[r2SCAN+rVV10] orthorhombic BiCoSi₂ [Pmmn]: formation energy = -0.02 eV/atom
[r2SCAN+U] monoclinic BaF₇FeZn [P2₁/c]: formation energy = -3.14 eV/atom
[r2SCAN+U] orthorhombic AlB₂O₆Y [P2₁2₁2₁]: formation energy = -3.25 eV/atom
[r2SCAN+rVV10] β-Sn [I41/amd]: formation energy = 0.07 eV/atom [experimental value: Sn (grey, Fd-3m): formation enthalpy -0.0218 eV/atom (298 K)]
[r²SCAN] rhombohedral Al₂AuCuGa₂ [R3̄m]: formation energy = -0.25 eV/atom
[r²SCAN] monoclinic CuHfO₃ [Pc]: formation energy = -2.52 eV/atom
[r²SCAN] cubic N₄Ti₂Zr [Fd3̄m]: formation energy = -1.62 eV/atom
[r²SCAN] monoclinic strontium carbonate [C2/c]: formation energy = -2.41 eV/atom [experimental value: SrCO3 (Pnma): formation enthalpy -1220.1 kJ/mol, or -2.5291 eV/atom (298 K)]
[r²SCAN] rhombohedral CCr₆N₃ [R3]: formation energy = -0.33 eV/atom
[r²SCAN] cubic FeS₄Sc₂ [Fd3̄m]: formation energy = -1.70 eV/atom
[r2SCAN+rVV10] Co2B2O3Se3 [P1]: formation energy = -1.39 eV/atom
[r2SCAN+U] Cu2O [Pn-3m]: formation energy = -0.54 eV/atom [experimental value: formation enthalpy -168.6 kJ/mol, or -0.5825 eV/atom (cubic)]
[r²SCAN] orthorhombic MgSe₃Zn₂ [Cmc2₁]: formation energy = -1.05 eV/atom
[r2SCANh] tetragonal AlCaIrNaO₆ [P4/n]: formation energy = -2.08 eV/atom
[GGA-PBEsol] Zr2WRe3 [P63/mmc]: formation energy = -0.29 eV/atom
[r²SCAN] MgMn2Rh2P4 [P21/m]: formation energy = -0.64 eV/atom
[r²SCAN] monoclinic CuHfO₅V [P2₁/c]: formation energy = -2.56 eV/atom
[r2SCAN+rVV10] monoclinic O₇TaVZr [P2₁/m]: formation energy = -3.07 eV/atom
[r2SCAN+rVV10] monoclinic La₂O₆ZnZr [P2₁/c]: formation energy = -3.37 eV/atom
[r²SCAN] tetragonal Na₂OSb₂Zr₂ [I4/mmm]: formation energy = -1.34 eV/atom
[r2SCAN+U] orthorhombic nickel ferrite [Imma]: formation energy = -1.57 eV/atom [experimental value: NiFe2O4 (trevorite, Fd-3m): formation enthalpy -1070.5 kJ/mol (298 K)]
[r2SCAN+rVV10] rhombohedral B₈Ba₄O₂₄Ti₃Zr [R3̄c]: formation energy = -3.12 eV/atom
[r2SCAN+U] orthorhombic CuO₂Ti [Cmcm]: formation energy = -2.34 eV/atom
[r2SCAN+U] monoclinic O₂PtV [C2/m]: formation energy = -1.65 eV/atom